Calculated properties

## Sc2SiSe (Cmcm)
PBEsol results
near-Fermi-level density of states (DOS, window half-width ≈ 0.2 eV): 0.473 states/eV per atom

## Al₂CeGe₂ (P3̄m1, No. 164), (112̄0) facet, 8.5 Å thin film
r2SCAN results
near-Fermi-level density of states (DOS, window half-width ≈ 0.2 eV): 0.652 states/eV per atom
largest local spin magnetic moment μ_spin: 1.136 μ_B

## IrLi₄O₅ (I4/m, No. 87), (110) facet, 9.4 Å thin film
r2SCAN results
near-Fermi-level density of states (DOS, window half-width ≈ 0.2 eV): 0.529 states/eV per atom

## Al₃CuRu₂ (P4/nmm, No. 129), (100) facet, 4.2 Å thin film
LDA results
near-Fermi-level density of states (DOS, window half-width ≈ 0.2 eV): 0.702 states/eV per atom

## TiAuAl (P63/mmc), (11-20) surface, 8.8 Å film
HSE06 results
near-Fermi-level density of states (DOS, window half-width ≈ 0.2 eV): 0.725 states/eV per atom

## Ni₂Fe₃Mn₂ (C2/m, No. 12), (100) facet, 14.8 Å thin film
SCAN+rVV10 results
remark: not the ground state
near-Fermi-level density of states (DOS, window half-width ≈ 0.2 eV): 0.892 states/eV per atom
degree of spin polarisation around EF: -25.79 %
largest local spin magnetic moment μ_spin: 3.301 μ_B

## IrHf₄As (P4/mcc, No. 124), (101) facet, 8.4 Å thin film
MS-PBEl results
near-Fermi-level density of states (DOS, window half-width ≈ 0.2 eV): 0.875 states/eV per atom

## MoTi₃Si₄ (Cmc2₁, No. 36), (110) facet, 11.7 Å thin film
HISS+SOC results
near-Fermi-level density of states (DOS, window half-width ≈ 0.2 eV): 0.441 states/eV per atom